Q: What does HSE06 hybrid DFT give for a neutral vacancy on the palladium sublattice in AuPdSc$_2$ [P4/mmm] (32-atom supercell, elemental reference states) (remark: doubtful: it includes the strain energy of another functional's geometry)?
A: The ΔE$_f$ is 2.50 eV.

Q: What does r2SCAN meta-GGA give for a neutral N vacancy in ZrNbNO3 [P21] (24-atom cell, from the pure elements)?
A: The ΔE$_f$ is 3.15 eV.